| compound | symmetry | functional | cell volume per atom [Å³/atom] |
|---|---|---|---|
| Sb4S3SeTe2 | R3m | rVV10 | 28.4 |
| Sn4Te5S | C2/m | rVV10 | 31.8 |
| PdZn3 | P6_3/mmc | HSE06 | 14.3 |
| MgCdGa4O8 | F-43m | PET-MAD-S 1.6 (machine-learned potential) | 10.9 |